Formula  Symmetry  System  Theory  Remark  Result
V7Pd  Im-3m  -  HSE06  doubtful: the average over energy may be far from the value at the Fermi level itself, and can even change the other way  density of states within about 0.4 eV of the Fermi energy 0.854 states/eV per atom
hcp ruthenium  -  substitutional vanadium dopant, dopant: V, 6.25%  HSEsol  -  density of states within about 0.4 eV of the Fermi energy 0.589 states/eV per atom
MoPd3  R-3m, rhombohedral  (11-20) surface, t_film = 6.9 Å  HSE06  -  calculated VBM–CBM gap 0.00 eV
HfTiSe2Te2  Cm  sheet, 3 layers  r2SCAN+rVV10  -  density of states within about 0.2 eV of the Fermi energy 0.205 states/eV per atom
FePt2  I41/amd  (001) surface, 11.5 Å film  r²SCAN  -  work function Φ 5.17 eV
BaGeSe4Sr  P21/m, monoclinic  -  HSE06  -  calculated widest gap in the density of states around EF 2.537 eV; calculated energy of the lowest unoccupied state relative to the highest occupied state 2.537 eV
sodium carbide (NaC)  Immm, orthorhombic  (010) surface, t_film = 10.8 Å  HSE06  -  mean nearest-neighbor separation 1.890 Å; film thickness (nucleus to nucleus) 8.976 Å; closest atom–atom distance 1.252 Å
BiFS  P63mc, hexagonal  (11-20) surface, t_film = 8.1 Å  HSE06  -  E_vac − E_VBM 6.15 eV